The (11-20) surface of GeSi2 (P3m1) (5.9 Å film, hydrogen-capped) was studied in HSE03, where its ionization potential (IP) equals 5.11 eV. zinc-blende CdSe(110) (8.8 Å slab) was studied in revPBE, where its ionization potential (IP) equals 5.65 eV. Experimentally, CdSe (phase not stated) has an ionisation energy of 6.62 eV (single crystal, (110) face, 1x1 surface). tetragonal InSc$_2$YN$_4$(100) (I4/mmm) (11.6 Å slab) was studied in DFT (PBEsol), where its ionization potential (IP) equals 3.82 eV. Within DFT (PBEsol), trigonal Mg$_4$S$_2$SeTe(11$\bar{2}$0) (P3m1) (6.3 Å slab) is found to have an ionization potential (IP) of 5.74 eV. Within r2SCAN+rVV10, a two-dimensional crystal of rhombohedral GeBi$_2$Te$_4$ (R3m) (number of layers: 1) (remark: doubtful) is found to have an ionization potential (IP) of 5.51 eV. Within PBE+D3(BJ), a two-dimensional crystal of 1T-PtSe$_2$ (number of layers: 1) is found to have an ionization potential (IP) of 5.65 eV. Within HSE06@PBE, a two-dimensional crystal of monoclinic Sn$_2$HfSSe$_5$ (Cm) (number of layers: 1) (remark: doubtful) is found to have an ionization potential (IP) of 6.36 eV. Within DFT (PBEsol), tetragonal HfGeO$_4$(001) (I4$_1$/a) (7.8 Å slab) is found to have an ionization potential (IP) of 7.58 eV. trigonal Ga$_3$PAsSb(11$\bar{2}$0) (P3m1) (8.1 Å slab) was studied in DFT (PBEsol), where its ionization potential (IP) equals 4.88 eV. marcasite-type FeSe$_2$(010) (Pnnm) (11.6 Å slab) was studied in DFT (r2SCAN) (remark: doubtful), where its ionization potential (IP) equals 5.06 eV. rhombohedral AlGa$_2$In$_2$P$_5$(11$\bar{2}$0) (R3m) (6.0 Å slab) was studied in DFT (PBEsol), where its ionization potential (IP) equals 5.39 eV. orthorhombic Zn$_5$S$_3$SeTe(010) (Imm2) (7.9 Å slab) was studied in DFT (r2SCAN), where its ionization potential (IP) equals 5.38 eV. A two-dimensional (2D) nanosheet of AlCl₃ (No. 12) (thickness of 2 layers) was studied in HSE06@PBE, where its ionization potential (IP) equals 8.83 eV. A two-dimensional crystal of rhombohedral SnCdS$_2$ (R3m) (number of layers: 3) was studied in r2SCAN+D3(BJ) (remark: doubtful), where its ionization potential (IP) equals 6.47 eV. Within RPBE, the (11-20) surface of Mg2LaTaO6 (R-3) (5.6 Å film) is found to have an ionization potential (IP) of 5.65 eV. A two-dimensional crystal of monoclinic Hf$_2$SSe$_2$Te (Pm) (number of layers: 2) was studied in rev-vdW-DF2 (remark: doubtful), where its ionization potential (IP) equals 5.03 eV. Within PBE+D3(BJ), trigonal Al$_2$PAs(11$\bar{2}$0) (P3m1) (5.9 Å slab) is found to have an ionization potential (IP) of 5.55 eV. Within DFT (PBE), a two-dimensional crystal of orthorhombic SnGeSe$_2$ (Pmc2$_1$) (number of layers: 2) (remark: doubtful) is found to have an ionization potential (IP) of 4.05 eV. Within DFT (r2SCAN), a two-dimensional crystal of trigonal Pd$_3$P$_2$S$_8$ (P$\bar{3}$m1) (number of layers: 2) is found to have an ionization potential (IP) of 6.61 eV. The (100) surface of CsAuO (Cmcm) (11.6 Å film) was studied in HSE06@PBE, where its ionization potential (IP) equals 3.60 eV. Within DFT (PBEsol), the (11-20) surface of CdHg2Te3 (P3m1) (4.6 Å film) is found to have an ionization potential (IP) of 5.12 eV. Within PBE+D3(BJ), a two-dimensional crystal of orthorhombic Bi$_2$PCl$_2$I (Pmn2$_1$) (number of layers: 2) is found to have an ionization potential (IP) of 5.07 eV. A two-dimensional crystal of monoclinic SnZrS$_4$ (P2/m) (number of layers: 1) was studied in DFT (r2SCAN), where its ionization potential (IP) equals 6.88 eV. Within DFT (r2SCAN), the (11-20) surface of hexagonal La2O3 (P-3m1) (3.9 Å film) is found to have an ionization potential (IP) of 4.22 eV. Within DFT (PBE), vacancy-ordered double perovskite PbCs$_2$Cl$_6$(110) (Fm$\bar{3}$m) (3.8 Å slab) is found to have an ionization potential (IP) of 7.09 eV. Within RPBE, tetragonal ZnCa$_4$O$_5$(110) (I4/m) (21.1 Å slab) is found to have an ionization potential (IP) of 3.03 eV. A two-dimensional crystal of rhombohedral InSe (R3m) (number of layers: 2) was studied in TPSS, where its ionization potential (IP) equals 5.70 eV. A two-dimensional crystal of rhombohedral InBiSe$_3$ (R3m) (number of layers: 3) was studied in r2SCAN+D4 (remark: doubtful), where its ionization potential (IP) equals 6.35 eV. Within DFT (PBEsol), ilmenite-type SnZnO$_3$(0001) (4.7 Å slab) is found to have an ionization potential (IP) of 6.79 eV. A sheet of Ge4Te3Se was studied in PBE0@PBE, where its ionization potential (IP) equals 4.79 eV. monoclinic GeSiN$_2$O(100) (P2$_1$) (14.5 Å slab) was studied in revPBE, where its ionization potential (IP) equals 6.61 eV. trigonal SiSn(11$\bar{2}$0) (P3m1) (8.5 Å film with H-terminated surfaces) was studied in DFT-LDA, where its ionization potential (IP) equals 4.60 eV.